Q: What does GFN1-xTB (tight binding) give for 4H-silver (space group P63/mmc, #194)?
A: The energy relative to the bcc structure is -35.99 meV/atom.